Calculated properties

[PBE0-D3(BJ)//ωB97X-D3(BJ)] gas-phase dissociative electron attachment e⁻ + BH(NHMe)2 → BH(NHMe)⁻ + NHMe (remark: not checked against measurements): thermochemical threshold energy at 0 K = 5.25 eV
[PBE0-D3(BJ)//ωB97X-D3(BJ)] gas-phase DEA reaction WS3 + e⁻ → WS2 + S⁻ (remark: not checked against measurements; a ground state's spin is unsure): thermochemical threshold energy at 0 K = 2.66 eV
[PBE0-D3(BJ)//ωB97X-D3(BJ)] gas-phase DEA reaction SF3Br + e⁻ → SF2Br + F⁻ (remark: not checked against measurements): thermochemical threshold energy at 0 K = 0.35 eV
[CCSD(T)//ωB97X-D3(BJ)] the gas-phase ion-pair formation e⁻ + BaF → Ba⁺ + F⁻ + e⁻ (remark: not checked against measurements): thermochemical threshold energy at 0 K = 7.72 eV
[B2GP-PLYP-D3(BJ)//ωB97X-D3(BJ)] the gas-phase dissociative ionization e⁻ + MoCl5(SMe2) → MoCl4(SMe2) + Cl⁺ + 2 e⁻ (remark: not checked against measurements): thermochemical threshold energy at 0 K = 14.80 eV
[r2SCAN-D4//ωB97X-D3(BJ)] the gas-phase ion-pair formation e⁻ + TiCl(OH)2 → TiCl(OH)⁺ + OH⁻ + e⁻ (remark: not checked against measurements): thermochemical threshold energy at 0 K = 10.82 eV
[B2GP-PLYP-D3(BJ)//ωB97X-D3(BJ)] ionizing collision of an electron with a free SnClBr molecule producing SnCl + Br⁺ + 2e (remark: not checked against measurements): thermochemical threshold energy at 0 K = 15.06 eV
[ωB97M-V//ωB97X-D3(BJ)] gas-phase dissociative electron attachment e⁻ + MoOCl(OMe) → MoCl(OMe)⁻ + O (remark: not checked against measurements): thermochemical threshold energy at 0 K = 5.20 eV
[r2SCAN-D4//ωB97X-D3(BJ)] gas-phase dissociative ionization e⁻ + Cu(NH2)(acac) → Cu(acac) + NH2⁺ + 2 e⁻, acac: acetylacetonato (remark: not checked against measurements; the double hybrid and the other functionals disagree): thermochemical threshold energy at 0 K = 13.82 eV
[ωB97M-V//ωB97X-D3(BJ)] the gas-phase dissociative electron attachment e⁻ + TaF2Cl3 → TaF2Cl2 + Cl⁻ (remark: not checked against measurements): thermochemical threshold energy at 0 K = 0.35 eV
[ωB97M-V//ωB97X-D3(BJ)] the gas-phase dissociative electron attachment e⁻ + BCl(NMe2) → BCl + NMe2⁻ (remark: not checked against measurements): thermochemical threshold energy at 0 K = 3.09 eV
[CCSD(T)//ωB97X-D3(BJ)] gas-phase dissociative ionization e⁻ + Si(iBu)Cl2 → SiCl2 + iBu⁺ (rearranged) + 2 e⁻ (remark: not checked against measurements): thermochemical threshold energy at 0 K = 8.52 eV